BaV<sub>2</sub>F<sub>6</sub> (space group P-31m)
functional: HSE06 hybrid DFT
remark: not the ground state
calculated largest gap near E<sub>F</sub>: 3.045 eV
calculated occupied-unoccupied gap: 3.045 eV
largest on-site spin moment: 2.451 μ_B

RbMgCrBr<sub>6</sub>(11-20) surface (space group P312), t<sub>film</sub> = 10.0 Å
functional: r2SCAN+rVV10
magnetic moment: 0.33 Bohr magnetons per atom

Pb<sub>2</sub>GeBr<sub>6</sub> (space group P-31m), free-standing 2D crystal, 4L
functional: HSE06 hybrid DFT
CBM depth below vacuum: 3.71 eV

BaSrPtSi (space group R3m), (11-20) surface, 10.7 Å film
functional: HSE06 hybrid DFT
calculated electronic band gap: 0.00 eV

O3-NaTiS<sub>2</sub>(11-20) surface (space group R-3m), t<sub>film</sub> = 6.9 Å
functional: PBEsol+DMFT
long-time d-shell moment in the paramagnet (maximum over sites): 0.589 μ_B
maximum equal-time d-shell moment: 1.613 μ_B
QP mass enhancement: 1.496

Ti<sub>2</sub>PdSi<sub>2</sub> (space group C2/m), Sn incorporated on the Si sublattice (Sn<sub>Si</sub>) (next to 3 Pd, 1 Si and 5 Ti), 1 of 12 replaced
functional: r2SCAN meta-GGA
substitution energy: 2.06 eV

Ir<sub>3</sub>Rh(0001) surface (space group P6<sub>3</sub>/mmc), t<sub>film</sub> = 4.4 Å
functional: WC
DOS near E<sub>F</sub> (about ±0.2 eV): 1.494 states/eV per atom

Y<sub>2</sub>FeC<sub>4</sub> (space group Ibam)
functional: HSE06 hybrid DFT
DOS near E<sub>F</sub> (about ±0.4 eV): 0.076 states/eV per atom

PbSnSe2 (space group R-3m), Cl substituting for Se (next to 6 Pb), 1 in 16
functional: SevenNet-l3i5 (machine-learned potential)
substitution energy: -0.41 eV

AgCoF<sub>4</sub>(010) surface (space group Cmmm), t<sub>film</sub> = 7.2 Å
functional: r2SCAN meta-GGA
remark: not the ground state
specific surface energy: 0.22 J/m2

Cu2Al3 (space group P-3m1), Zn substituting for Cu, 1 in 12
functional: SevenNet-l3i5 (machine-learned potential)
substitution energy: 0.77 eV

Sr<sub>2</sub>ScSbO<sub>6</sub> (space group I4/m)
functional: HSE06 hybrid DFT
calculated largest gap near E<sub>F</sub>: 5.651 eV
calculated occupied-unoccupied gap: 5.651 eV

ZrCo3B2 (space group R-3m)
functional: HSE06 hybrid DFT
DOS near E<sub>F</sub> (about ±0.4 eV): 0.288 states/eV per atom

MoFeGa (space group P-62m), neutral vacancy on the Fe sublattice (V<sub>Fe</sub>) (next to 2 Fe, 6 Ga and 3 Mo), simulation box of 27 atoms
functional: optPBE-vdW
DOS near E<sub>F</sub> (about ±0.4 eV): 0.696 states/eV per atom
DOS spin polarization near E<sub>F</sub>: 0.52 %
total spin moment m<sub>s</sub> of the cell: 1.181 μ_B
largest on-site spin moment: 0.377 μ_B

Fe3CoB4 (space group Cm)
functional: DFT (PBEsol)
ν<sub>VRH</sub>: 0.335
longitudinal wave velocity of the polycrystalline aggregate: 7.486 km s⁻¹
transverse acoustic velocity v<sub>T</sub> in polycrystalline form: 3.733 km s⁻¹
θ<sub>D</sub>^el: 632.9 K

Hf3TiP4 (space group P3m1), (11-20) surface, 7.2 Å film
functional: r2SCAN meta-GGA
work function: 4.11 eV

CrTi2ZrN4 (space group I4/mmm), neutral Zr vacancy, 32-atom cell
functional: HSE06 hybrid DFT
largest on-site spin moment: 2.982 μ_B

Ta3Mo8 (space group C2/m), Hf substituting for Ta (site 2 of 2), 1 in 9
functional: HSE06 hybrid DFT
substitution energy: 0.47 eV

CaScCuSe<sub>3</sub> (space group P2<sub>1</sub>/m)
functional: HISS
remark: doubtful
m<sub>e</sub>*: 0.47 m_0

CaFeIrP2 (space group I-4m2), (100) surface, 3.9 Å film
functional: DFT (PBEsol)
remark: doubtful: the cells may differ in a second way, such as a distortion that only some of them made, so their differences needn't come from the stated change
specific surface energy: 1.65 J/m2

In<sub>2</sub>Al<sub>2</sub>PAs<sub>3</sub>(11-20) surface (space group P3m1), t<sub>film</sub> = 10.3 Å
functional: DFT (PBEsol)
CBM depth below vacuum: 3.95 eV

MgGaAs (space group C2), (100) surface, 3.7 Å film
functional: DFT-LDA
remark: doubtful: it includes the strain energy of another functional's geometry
specific surface energy: 0.63 J/m2

MoCo<sub>3</sub>Al<sub>2</sub> (space group P4/mmm), In incorporated on the Al sublattice (In<sub>Al</sub>), 12.5% In doping
functional: r2SCAN meta-GGA
DOS near E<sub>F</sub> (about ±0.4 eV): 0.555 states/eV per atom

MgCuSb (space group Cmc2<sub>1</sub>)
functional: r2SCAN meta-GGA
unit cell dimension a: 4.340 Å
lattice parameter b: 7.515 Å
unit cell dimension c: 7.180 Å